Sr2HfSnO6 (P4/mmm), at p = 2 GPa by DFT-r2SCAN (remark: doubtful) → hole mass (harmonic mean over directions) 1.335 m_e
BeCd2HgTe4 (Pmm2) by DFT-PBEsol → hole mass (harmonic mean over directions) 0.153 m_e, shear modulus (Hill average) 17.51 GPa, Young's modulus (Hill average) 46.45 GPa
NaAuRe2O8 (I-4), at p = 4.5 GPa by DFT-r2SCAN (remark: doubtful) → hole mass (harmonic mean over directions) 4.283 m_e
HfGe2Si3N8 (Pm) by DFT-r2SCAN (remark: doubtful) → hole mass (harmonic mean over directions) 1.421 m_e